When RbNaSi2H6 (R-3) is calculated with DFT (r2SCAN), the density is 1.70 g/cm³, the energy above competing phases is 43 meV/atom and the cohesive energy is 2.63 eV/atom.
We ran rev-vdW-DF2 on Cl2 Ge1 Sc2 (R-3m) and found that its density is 3.49 g/cm³, its energy above competing phases is -13 meV/atom and its states at Fermi level is 0.27 per eV per atom.
We ran DFT-PBE on Pb3Th2Cl14 (C2) and found that its density is 2.09 g/cm³ and its cohesive energy is 3.89 eV/atom.
When Fe4 Li5 Mo1 O10 (C2/m) is calculated with r2SCAN+U, the density is 4.63 g/cm³ and the energy above competing phases is 13 meV/atom.
We ran DFT (r2SCAN) on Ge1 Lu1 Pt1 (Pnma) and found that its density is 13.24 g/cm³, its cohesive energy is 5.81 eV/atom and its states at Fermi level is 0.34 per eV per atom.
When Fe1 Mn1 P2 (Pmc2_1) is calculated with DFT (r2SCAN), the density is 6.06 g/cm³, the energy above competing phases is 4 meV/atom, the cohesive energy is 4.17 eV/atom and the states at Fermi level is 0.32 per eV per atom.
When Rb4Cr3Cl10 (P-1) is calculated with r2SCAN+U+rVV10, the density is 3.06 g/cm³ and the energy above competing phases is 22 meV/atom.
We ran r2SCAN+U on Cr1 K1 Na1 O4 (Imma) and found that its density is 2.95 g/cm³.
We ran DFT-PBE on In1 K2 Li3 S4 (P4_2/mcm) and found that its density is 2.47 g/cm³ and its cohesive energy is 3.29 eV/atom.
When H1 N3 O4 S5 (P1) is calculated with DFT (r2SCAN), the density is 2.05 g/cm³, the energy above competing phases is 259 meV/atom and the cohesive energy is 3.60 eV/atom.
We ran r2SCAN+U on Mn1 Ni2 O6 Te1 (R3) and found that its density is 6.04 g/cm³ and its energy above competing phases is -4 meV/atom.
We ran DFT-PBE on Bi4 Pb5 Pd1 (I-4) and found that its density is 10.36 g/cm³, its energy above competing phases is 26 meV/atom, its cohesive energy is 2.90 eV/atom and its states at Fermi level is 0.55 per eV per atom.